First-principles data

formula, symmetry, system, theory, remark, result
orthorhombic CdCa3O4, No. 47, -, hybrid DFT (HSE06), -, calculated band gap 3.69 eV
Au4Ag2ZnCd, I4/mmm, +2% uniaxial strain along [110], DFT-PBEsol, -, density of states within about 0.2 eV of the Fermi energy 0.291 states/eV per atom; E_strained − E_unstrained 0.632 meV atom⁻¹; longitudinal stress in uniaxial tension (+) or compression (−) 0.681 GPa
tetragonal Ga3Ag, No. 123, -, SG4, -, density of states within about 0.2 eV of the Fermi energy 0.332 states/eV per atom
monoclinic Al2Li2Te3Se, No. 5, -, DFT (r2SCAN), -, average electron effective mass 0.37 mₑ
orthorhombic ZnSiN2, -, "biaxially strained by +1% in the (001) plane, cell otherwise fixed", hybrid DFT (HSE06), -, calculated minimum direct band gap 5.077 eV
tetragonal Ag3YGe, No. 99, -, DFT-PBEsol, -, density of states within about 0.2 eV of the Fermi energy 0.537 states/eV per atom; polycrystalline shear modulus in the Voigt-Reuss-Hill approximation 23.39 GPa; E_Hill 64.57 GPa; elastic tensor component C11 101.9 GPa; elastic tensor component C12 87.46 GPa; elastic tensor component C13 76.61 GPa
cubic PbZrBa2O6, No. 225, +0.5% [111] uniaxial strain, hybrid DFT (HSE06), -, calculated minimum direct band gap 3.867 eV
tetragonal Ni2Co4ScLaC2, No. 139, -, hybrid DFT (HSE06), doubtful: the cell and its end members may not have kept one structure, enthalpy of mixing ΔH_mix from the P4/mmm end members ScCo2NiC and LaCo2NiC 24.83 meV atom⁻¹